Simulation summary

According to RPBE, an atomically thin sheet of HfS2 has an ionization energy of 6.36 eV. At the HSE06+D3(BJ) level, the (001) surface of monoclinic HfO2 (space group P21/c) (7.9 Å film) shows an ionization energy of 8.21 eV. According to DFT-r2SCAN, the (001) surface of HfTiO4 (space group P2/c) (7.7 Å film) has an ionization energy of 6.30 eV. At the HSE06@PBE level, the (100) face of polar orthorhombic ZrO2 (7.9 Å slab) shows an ionization energy of 8.54 eV.